* gaseous ClO⁺, triplet, cation of: chlorine monoxide: ωB97X-D3(BJ) O-Cl distance 1.466 Å